{"formula": "CH3CH2I(ads) → CH2CH2I(ads) + H(ads) on Mo(110) at a CH2CHCHCH2 precoverage of 1.8 nm⁻²", "case": "surface cell area 1.12 nm²", "xc": "optB88-vdW//rev-vdW-DF2", "remark": "the same calculation in rev-vdW-DF2 missed its lab check on clean surfaces' barriers; the layer has a lower arrangement that the search missed; any barrier to entering the layer is left out; the saddle is mainly another motion than the bond's breaking; further bonds break past the saddle", "TS energy vs. gas-phase reactant [eV]": -1.13}
{"formula": "tetragonal HfO2", "sg": "P4_2/nmc", "case": "interstitial carbon atom", "xc": "DFT (r2SCAN)", "QTAIM charge of the C atom with the defect in the -2 charge state [e]": -1.03}
{"formula": "wurtzite GaN", "sg": "P6_3mc", "case": "manganese substituting for gallium neighboring an interstitial lithium atom, charge +1, spin 2, about C1 symmetry, nucleus: Ga with 4 N at 1.94 to 1.96 Å, 3.14 Å from the atom with the most spin", "xc": "DD-PBE0 on HSE06 geometries", "remark": "the isotropic part lacks core polarization", "⁶⁹Ga isotropic hyperfine coupling [MHz]": 14.3, "dipolar hyperfine coupling T(⁶⁹Ga) (A∥ = A_iso + 2T) [MHz]": 1.04}
{"formula": "InGaZnO4 (amorphous, quench rate = 3 K/ps)", "case": "Zn atom (bonded to 4 O; 3.44 Å from the defect) at an O vacancy with one H 2.2 Å away (charge -1; as H on metal; the missing O was bonded to 2 Ga and 1 Zn; the metals nearest to the vacant site are Ga at 1.6 Å, Ga at 1.6 Å, Zn at 2.1 Å, Ga at 3.2 Å and Zn at 3.4 Å)", "xc": "DFT (r2SCAN)", "remark": "not checked against measurements; a learned potential made the glass; metals trap two of the electrons, and in HSE06 such forms are almost never as stable as charge +1; without the cell's charged background, about 0.2 eV higher per unit of positive charge; with the core hole its sign may differ", "initial-state contribution to the Zn 1s binding energy shift from the average over Zn atoms in the defect-free film [eV]": 0.11, "initial-state ΔBE(Zn 1s) vs. the same atom without the defect [eV]": -0.02}
{"formula": "reaction Si2H6* → SiH3SiH2* + H* on Si-terminated MnP-type RhSi(011) (axes b < a < c) precovered with 4.4 PF3 per nm²", "case": "surface cell area 1.58 nm²", "xc": "harmonic transition-state theory on RPBE//rev-vdW-DF2", "remark": "any barrier to entering the layer is left out", "log10 of the reactive sticking coefficient at 300 °C, neglecting site blocking by the layer": -13.3}
{"formula": "one V adatom on H-terminated Ru(0001) with H in every fcc hollow", "xc": "r2SCAN+rVV10", "remark": "this method missed its lab check on metal adatoms", "adatom adsorption energy E_ads (gas-phase atom as zero, negative if bound) [eV]": -3.849}
{"formula": "amorphous phase of In-Ga-Zn-O with 2:3:1 cation stoichiometry", "case": "O atom (bonded to 3 Ga; 2.76 Å from the defect) at interstitial H (charge +1; as a hydroxyl; nearest metals Ga at 2.4 Å, Ga at 2.6 Å, In at 2.7 Å, Ga at 2.8 Å and Ga at 3.0 Å)", "xc": "HSE06 on r2SCAN geometries", "remark": "such values missed their lab check; a learned potential made the glass", "C_Q (e²qQ/h) of ¹⁷O [MHz]": 4.99}
{"formula": "cubic CdSe(111) surface", "sg": "F-43m", "case": "slab thickness 21.2 Å, surface cell 1×1, ions relaxed, plane spacing d = 2.65 Å at the cut, as-cut terminations Cd and Se, Se side, Cd atom at depth 0.82 Å (outermost atom at 0)", "xc": "DFT (r2SCAN)", "remark": "may depend on the slab's thickness", "out-of-plane displacement Δz from the bulk site (positive outward) [Å]": 0.07, "lateral atomic relaxation from the bulk-truncated position [Å]": 0.00, "Bader charge [e]": 0.78, "closest Cd-Se contact [Å]": 2.634}
{"formula": "reaction CoCp(CO)2* → Co(cyclo[CCHCHCHCH])(CO)2* + H* on Si-terminated CoSi2(111) precovered with 3.4 (Cp) per nm²", "case": "surface cell area 1.49 nm²", "xc": "RPBE//rev-vdW-DF2", "remark": "the barrier may be far too high, as the path may not begin at the reactant's lowest pose; the surface itself rearranges; the layer rearranges into a higher form than its reference, and a lower one may exist; the search may have missed a lower arrangement of the layer; it binds differently on the clean surface", "coverage-induced shift of the transition-state energy from its clean-surface value, both relative to the gas phase [eV]": 2.84}
{"formula": "cubic MgO", "sg": "Fm-3m", "case": "carbon substituting for oxygen, spin magnetic moments of 1 and 0 μB in charge states -1 and -2, respectively", "xc": "HSE06 + one-dimensional multiphonon theory", "remark": "the carrier changes its orbital on the way; other routes probably dominate; depends on where the coupling is taken; such values missed their lab check badly, and real capture can be far faster", "direct nonradiative multiphonon electron capture cross section at T = 300 K, initial charge state -1 [cm²]": 1.9e-23, "direct nonradiative multiphonon electron capture cross section at T = 150 K, initial charge state -1 [cm²]": 4.4e-24, "direct nonradiative multiphonon electron capture cross section at T = 450 K, initial charge state -1 [cm²]": 4.3e-23, "electron capture coefficient C_n at 300 K by direct multiphonon capture, initial charge state -1 [cm³/s]": 3.8e-16, "E_a of the electron capture cross section around 300 K, defect initially in charge state -1 [eV]": 0.05}
{"formula": "bixbyite In2O3", "case": "yttrium substituting for indium, In site with C2 symmetry, charge state +2, free-carrier scattering neglected, defect concentration 1 × 10²⁰ cm⁻³", "xc": "r2SCAN + T-matrix and Boltzmann transport", "remark": "this method missed its lab check on dopants that give free carriers; the defect's scattering is probably a little low", "lattice thermal conductivity at 300 K with defect scattering from force-constant changes only [W/(m·K)]": 11.0}
{"formula": "4H-SiC(000-1), with one H on each top C atom", "case": "O atom (bonded to C and Si of the surface) of adsorbed atomic O, coverage 1.02 per nm²", "xc": "PBEsol ΔSCF on r2SCAN+rVV10 geometries", "remark": "not checked against measurements; at best metastable, as a reacted form is lower; a bond of the surface opens", "ΔE_B(O 1s) relative to O bound to 2 H in H2O(g) [eV]": -5.13}
{"formula": "cubic Y2O3", "sg": "Ia-3", "case": "Hf on Y's site next to N on O's site, charge -1, spin 1/2, on the Y site with 6 O at a mean 2.28 Å, about C1 symmetry, nucleus: Y with 6 O at 2.25 to 2.38 Å, 3.8 Å from the atom with the most spin", "xc": "DD-PBE0 on HSE06 geometries", "Voronoi spin population of the atom [electrons]": 0.129}
{"formula": "CuAu-type In0.5Ga0.5As", "case": "beryllium substituting for gallium neighboring silicon substituting for indium, In and Ga in alternate (001) planes (the real alloy is mostly random), charge 0, C1 symmetry, local vibrational mode: the 3rd highest of 6, shared by the defect's Be and Si", "xc": "RPBE at r2SCAN's lattice", "harmonic mode frequency ω (64-site supercell, Brillouin zone sampled at one point) [cm⁻¹]": 409}
{"formula": "Er-substituted BaZrO3 perovskite (2 Er replacing Zr, 1 O vacancy, 8-f.u. cell)", "case": "lowest-total-energy arrangement found, relaxed lattice and positions, Pmm2, c ≥ b ≥ a in pseudocubic axes", "xc": "PBEsol on r2SCAN+rVV10 geometries", "remark": "this method missed its lab check", "optical dielectric constant ε_opt (E ∥ a)": 4.79, "optical dielectric constant along the b axis": 4.71, "optical dielectric constant along the c axis": 4.76}
{"formula": "Ir(111) (clean)", "case": "band of the Mo-Cl stretch of Cl bonded to Mo (one mode per cell) at the reacting site after the step MoOCl4 → MoOCl3* + Cl*, cell area 1.0 nm²", "xc": "rev-vdW-DF2", "remark": "the product may have lower forms", "⟨d⟩ of the stretching bonds [Å]": 2.293}
{"formula": "8-formula-unit BaTiO3 perovskite supercell with 3 La substituted for Ba and 3 Al for Ti", "case": "one special quasirandom structure, relaxed to σ = 0, space group Cm, pseudocubic a ≤ b ≤ c, single-domain, T = 0 K, constant strain", "xc": "DFT-LDA", "remark": "the same calculation in r2SCAN+rVV10 missed its lab check; functionals disagree over twofold along one direction; the cell is polar, so this may be a frozen ferroelectric's response", "smallest principal component of the static permittivity tensor": 52.8, "intermediate principal value of the static permittivity tensor": 130, "largest eigenvalue of the static dielectric tensor": 147}
{"formula": "amorphous In-Zn-O with In:Zn = 5:1", "case": "O atom (bonded to 4 In at 2.08 to 2.29 Å), non-defective cell, melt-quench realization 7", "xc": "r2SCAN with semicore states", "remark": "such values missed their lab check; a learned potential made the glass", "C_Q (e²qQ/h) of ¹⁷O [MHz]": 1.96}
{"formula": "zinc-blende GaAs", "case": "cobalt substituting for gallium, charge -1, spin 3/2, about Td symmetry, nucleus: Ga with 4 As at 2.43 to 2.46 Å, 3.98 Å from the atom with the most spin, mean of 12 alike", "xc": "DD-PBE0 on HSE06 geometries", "Voronoi spin population of the atom [electrons]": 0.013}
{"formula": "cubic InP", "sg": "F-43m", "case": "silicon substituting for indium neighboring the phosphorus vacancy, charge 0, Cs symmetry, local vibrational mode: the 3rd highest of 6", "xc": "DFT (r2SCAN)", "remark": "may lie within the host's longitudinal optical band", "harm. freq. [cm⁻¹]": 349, "harmonic mode frequency ω (64-site supercell, Brillouin zone sampled at one point) [cm⁻¹]": 348, "harmonic frequency with the defect's ²⁸Si replaced by ³⁰Si [cm⁻¹]": 346}
{"formula": "rutile TiO2", "case": "iron substituting for titanium, spin magnetic moments of 4 and 5 μB in charge states 0 and -1, respectively", "xc": "DFT (r2SCAN)", "remark": "the carrier changes its orbital on the way; depends on the cell's size; such barriers missed their lab check, and real ones can be far lower", "Marcus barrier for electron capture in charge state 0 [eV]": 0.09}
{"formula": "cubic TaC", "sg": "Fm-3m", "case": "added Sn atom, C-site kick-out, with the displaced C kept in the cell", "xc": "DFT (r2SCAN)", "q_Bader(Sn) [e]": -0.27, "local magnetic moment on Sn [μ_B]": 0, "Ω_rel [Å3]": 29.4, "closest Sn-C contact [Å]": 2.07, "closest Sn-Ta contact [Å]": 2.54}
{"formula": "α-quartz SiO2(10-10) with 7.6 vicinal silanols per nm²", "case": "band of the bend of OH bonded to Hf and Si (the lower in wavenumber of 2 such; one mode per cell) at the reacting site after the step O-H* + HfCl4 → O-HfCl3* + HCl, 1.3 nm² cell", "xc": "DFT (PBEsol)", "remark": "such values missed their lab check in r2SCAN+rVV10; the product may have lower forms", "harm. freq. [cm⁻¹]": 981}
{"formula": "second transition state in the aqueous cleavage of the Si-O bond of Si(OH)3-OHf(OH)3 (a cluster model of a silicate of Hf) by water (helped by H3PO4)", "case": "3 further explicit waters, etchant at 1 mol/L, associative path; at this point: Si-O breaks", "xc": "B3LYP-D4/C-PCM", "distance between the central Si and the leaving O [Å]": 2.309, "magnitude of the imaginary vibrational frequency [cm⁻¹]": 152}